DFT results

Calculations on MnAuNiAl [Pmmm, #47] with r²SCAN (remark: not the ground state; doubtful: it relaxed to a cell whose proportions differ from the given one's by over 8%) yield a density of states within about 0.2 eV of the Fermi level of 0.535 states/eV per atom, a mean Fermi velocity of 5.082 10⁵ m/s, a spin polarisation near the Fermi level of -35.72 %, a shear modulus (Hill average) of 45.68 GPa, a Young's modulus (Hill average) of 123.8 GPa and a largest spin moment on one atom of 3.989 μB. With GGA-PBEsol, we obtain for Ba4TiRuO8 [Cmmm, #65] (on the lattice of Sr4TiRuO8) a net magnetic moment of 0.14 μB/atom. Calculations on SiBiSe3 [R-3, #148] with optPBE-vdW yield a hole mass (harmonic mean over directions) of 0.510 m_e. With rev-vdW-DF2, we obtain for Mo2ReSSe5 [Cm, #8] (at 4 GPa) a volume of 18.5 Å³/atom. Calculations on Nb5W2 [R-3m] with PET-MAD-S 1.6 (machine-learned potential) yield a volume of 17.5 Å³/atom. With HSE, we obtain for CaNiCoC2 [I-4m2, #119] a formation energy of 0.31 eV/atom. With HSE06+D3, we obtain for H6SeSBr2 [R3m, #160] (+1% biaxial strain in the (0001) plane) a lattice constant a of 5.609 Å, a lattice constant c of 18.09 Å, a density of 2.798 g/cm³, a mean distance to the nearest neighbour of 1.609 Å, a shortest distance from Br to its first shell of neighbours of 2.226 Å and a longest distance from Br to its first shell of neighbours of 2.272 Å. With BLYP, we obtain for NaMg5 [P6/mmm] a formation energy of 0.04 eV/atom.